First-principles data

With r2SCAN+rVV10, we obtain for GaUBr₆ [C2/m] a field gradient Vzz (Ga) of 1.40 ×10²¹ V/m², a field gradient's asymmetry (Ga) of 0.79, a quadrupole coupling size (Ga) of 5.78 MHz and a highest NQR line (Ga) of 3.18 MHz.
With r²SCAN, we obtain for TaNb₂Ru₃ [Pmma] a volume of 15.8 Å³/atom.
With r²SCAN, we obtain for Cu2Cr3NbS8 [P2221] a volume of 17.5 Å³/atom.
With r2SCAN+U, we obtain for vanadium(IV) carbonate [C2/c] a magnetisation of 0.10 T.
Calculations on MgAl₂I₈ [C2/m] with r2SCAN+rVV10 yield a quadrupole coupling size (Al) of 3.64 MHz and a highest NQR line (Al) of 1.01 MHz.
With r2SCAN+U, we obtain for TlCoInF₆ [C2/m] an electron density of states mass of 3.0 m_e, an effective density of conduction states at 300 K of 1.3e+20 per cm³, a distance to the next conduction band of its spin of 0.01 eV, a hole mass of 12 m_e, a hole density of states mass of 12 m_e and an effective density of valence states at 300 K of 1e+21 per cm³.
With r2SCAN+U+rVV10, we obtain for BaSn₂VCl₈ [P1̄] a mean electron effective mass of 1.40 m_e.
With r²SCAN, we obtain for LaSc2Ag [P4/mmm] a bulk modulus of 50 GPa.
With r²SCAN, we obtain for Ca₆IrPt [P3̄1c] a states at Fermi level with spin-orbit coupling of 0.50 per eV per atom and a cohesive energy with spin-orbit coupling of 3.41 eV/atom.
Calculations on NbSeI [R3m] with r2SCAN+rVV10 yield a hole mass (in the ab plane) of 11 m_e and a hole mass (along c) of 24 m_e.
Calculations on Y4InSnN [Cmcm] with r²SCAN yield a permittivity at 633 nm (ε1) of -1.0 and a permittivity at 633 nm (ε2) of 14.
Calculations on Rb₂Y₂TeSe₃ [P3m1] with r2SCAN+rVV10 yield an electrons per atom (filled shells, Rb 4p) of 6.0, a band centre from the valence band top (filled shells, Rb 4p) of -11.26 eV, an electrons per atom (filled shells, Y 4d) of 1.7, an electrons per atom (filled shells, Te 5s) of 1.7, a band centre from the valence band top (filled shells, Te 5s) of -9.99 eV and an electrons per atom (filled shells, Te 5p) of 4.8.